Calculated properties

crystal, case, method, remark, initial-state Zn 2p binding-energy shift (relative to the mean line inside the amorphous InGaZnO4) [eV]
model 2 of the amorphous SiO2/amorphous InGaZnO4 heterostructure, model's only Zn atom bonded to three O in the amorphous InGaZnO4 in a stack, PBEsol on HSE06 geometries, atoms' shifts narrowly missed their lab check; one small model of the interface, 1.04